compound & symmetry & system & functional & remark & surface energy σ [J/m2] \\
\hline
CoNiAl$_2$ & #123 & (1 1 0) slab, 6.1 Å thin film & PET-OMat-S (machine-learned potential) & - & 1.77 \\
PbSnSTe & #160 & (11$\bar{2}$0) slab, 8.6 Å thin film & DFT (LDA) & - & 0.37 \\
ordered Ga$_{0.2}$Al$_{0.8}$P & #160 & (11$\bar{2}$0) slab, 3.9 Å thin film & PBE+D4 & doubtful: it includes the strain energy of another functional's geometry & 0.96 \\
Ag$_2$NiSn & #129 & (1 0 0) slab, 4.2 Å thin film & SevenNet-0 (machine-learned potential) & - & 0.94 \\
ordered AlP$_{0.8}$As$_{0.2}$ & #160 & (11$\bar{2}$0) slab, 3.9 Å thin film & SevenNet-l3i5 (machine-learned potential) & - & 0.71 \\
SrCdSbF & P4/nmm & (100) surface, 4.4 Å film & PBE+D3(BJ) & doubtful: it includes the strain energy of another functional's geometry & 0.69 \\
ordered ZnS$_{0.5}$Te$_{0.5}$ & #160 & (11$\bar{2}$0) slab, 8.1 Å thin film & DFT-PBEsol & - & 0.26 \\
In$_2$GaAs$_3$ & #119 & (1 0 0) slab, 6.3 Å thin film & PET-OMat-S (machine-learned potential) & - & 0.50 \\
IrPtO$_4$ & #65 & (0 1 0) slab, 9.7 Å thin film & MACE-MPA-0 (machine-learned potential) & - & 1.15 \\
CaMnSn & P4/nmm & (100) surface, 6.7 Å film & CHGNet 0.3.0 (machine-learned potential) & not the ground state & 0.65 \\
MgSc$_2$GeO$_6$ & #14 & (0 1 0) slab, 5.3 Å thin film & PET-OMAD-S (machine-learned potential) & - & 1.36 \\
delta-WN & #187 & (11$\bar{2}$0) slab, 10.0 Å thin film & DFT (LDA) & doubtful: it includes the strain energy of another functional's geometry & 2.26 \\
α-GeTe & - & (11$\bar{2}$0) slab, 12.5 Å thin film & DFT-PBE & doubtful: it includes the strain energy of another functional's geometry & 0.18 \\
ordered NbAs$_{0.5}$P$_{0.5}$ & #44 & (1 0 0) slab, 10.2 Å thin film & WC & doubtful: it includes the strain energy of another functional's geometry & 2.64 \\
HfTiSi2 & P21/m & (010) surface, 5.6 Å film & PET-OMAD-S (machine-learned potential) & - & 2.04 \\
CuPt-ordered InAs$_{0.5}$Sb$_{0.5}$ & #160 & (11$\bar{2}$0) slab, 4.5 Å thin film & DFT-PBE & doubtful: it includes the strain energy of another functional's geometry & 0.32 \\
Al2S3 & R-3c & (10-11) surface, 5.0 Å film & r2SCAN+D4 & doubtful: it includes the strain energy of another functional's geometry & 0.63 \\
CuPt-ordered In$_{0.5}$Al$_{0.5}$P & - & (11$\bar{2}$0) slab, 6.1 Å thin film & PBE+D3 & doubtful: it includes the strain energy of another functional's geometry & 0.93 \\
zincblende MgSe & - & (1 1 0) slab, 8.4 Å thin film & PW91 & doubtful: it includes the strain energy of another functional's geometry & 0.45 \\
LaRu2P2 & I4/mmm & (101) surface, 7.6 Å film & DFT-r2SCAN & doubtful: it includes the strain energy of another functional's geometry & 1.62 \\
Pb2ZrTiO6 & Amm2 & (010) surface, 12.0 Å film & DFT-r2SCAN & doubtful: it includes the strain energy of another functional's geometry & 0.86 \\
L12 Cu$_3$Au & #221 & (1 1 1) slab, 8.6 Å thin film & PET-OMAD-S (machine-learned potential) & - & 1.38 \\
TlInBi$_2$ & #51 & (1 0 0) slab, 7.2 Å thin film & revPBE & doubtful: it includes the strain energy of another functional's geometry & 0.17 \\
rock-salt SrS & #225 & (0 0 1) slab, 12.1 Å thin film & DFT-PBEsol & doubtful: it includes the strain energy of another functional's geometry & 0.45 \\